First-principles data

PBEsol run on HgZnCl4, sheet finished: electron affinity = 4.8 eV
WC run on SSeSn, two-dimensional (2D) nanosheet (remark: doubtful) finished: electron affinity = 5.6 eV
LAK run on S3SeZr2, two-dimensional (2D) nanosheet finished: electron affinity = 5.2 eV
PBEsol run on tungsten molybdenum oxide WMoO6, two-dimensional (2D) nanosheet (remark: doubtful) finished: electron affinity = 7.1 eV
HSE03 run on SnSe, sheet, +1% biaxial strain in its plane (remark: doubtful: the k-points may have missed a band edge, or a crossing of bands) finished: electron affinity = 3.3 eV
PBE run on MoSe2Te2W, two-dimensional (2D) nanosheet (remark: doubtful) finished: electron affinity = 4.4 eV
rSCAN run on BiGeSbSe4, two-dimensional (2D) nanosheet (remark: doubtful) finished: electron affinity = 4.9 eV
PBEsol+D3 run on lead mercury selenide PbHgSe2, two-dimensional (2D) nanosheet (remark: doubtful) finished: electron affinity = 5.1 eV